Computed values

* YNbGe (space group I4/mmm): r²SCAN largest sphere-integrated spin magnetisation 0.19 μ_B
* LaMnSb2 (lanthanum manganese antimonide) (space group P4/nmm, No. 129): r2SCAN+rVV10 largest sphere-integrated spin magnetisation 4.15 μ_B
* SnMnCu2SeS3 (space group Cm, No. 8): r²SCAN largest sphere-integrated spin magnetisation 4.16 μ_B
* Tl3YPu2S6 (thallium yttrium plutonium sulfide) (space group C2/m, No. 12): r2SCAN+rVV10 largest sphere-integrated spin magnetisation 4.72 μ_B
* Ba3Fe2RuO9 (barium iron ruthenium oxide) (space group P63mc, No. 186): r2SCAN+U largest sphere-integrated spin magnetisation 3.85 μ_B, average spin splitting within 1 eV below the valence band maximum 0.007 eV, splitting between spin-up and spin-down bands averaged over the bottom 1 eV of empty states 0.00 eV, highest degree of spin polarisation of an electric current 0.0 %, energy difference E_non-AM − EAM between the most stable non-altermagnetic and altermagnetic orders 0.6 meV per magnetic atom
* Ca2MnO4 (calcium manganese oxide) (space group Cmce, No. 64): r2SCAN+U largest sphere-integrated spin magnetisation 2.49 μ_B, average spin splitting within 1 eV below the valence band maximum 0.028 eV, splitting between spin-up and spin-down bands averaged over the bottom 1 eV of empty states 0.020 eV; vs measured: Ca2MnO4 (K2NiF4 type): ordered moment = 2 μB (for Mn, neutron diffraction)
* FrCr5S8 (francium chromium sulfide) (space group C2/m, No. 12): r²SCAN largest sphere-integrated spin magnetisation 2.76 μ_B
* Y-Zn compound Y8Zn (space group I4/mmm, No. 139): r²SCAN largest sphere-integrated spin magnetisation 0.45 μ_B, energy difference E_non-AM − EAM between the most stable non-altermagnetic and altermagnetic orders -21 meV per magnetic atom
* Li4ThU3Se8 (space group R-3m): r²SCAN largest sphere-integrated spin magnetisation 2.64 μ_B
* VNi2P2 (space group P-3m1): r²SCAN largest sphere-integrated spin magnetisation 1.18 μ_B
* MnBaGeS4 (space group Fdd2, No. 43): r2SCAN+rVV10 largest sphere-integrated spin magnetisation 4.17 μ_B, average spin splitting within 1 eV below the valence band maximum 0.004 eV, splitting between spin-up and spin-down bands averaged over the bottom 1 eV of empty states 0.009 eV, energy difference E_non-AM − EAM between the most stable non-altermagnetic and altermagnetic orders 1.2 meV per magnetic atom
* Co2Mn3S8 (cobalt manganese sulfide) (space group C2/m, No. 12): r²SCAN largest sphere-integrated spin magnetisation 4.25 μ_B